Within PBEsol, a (11-20)-oriented surface of PtNi3Cu2Al4 in P3m1, No. 156 (film 4.0 angstroms in thickness) is found to have a surface energy of 1.69 J/m².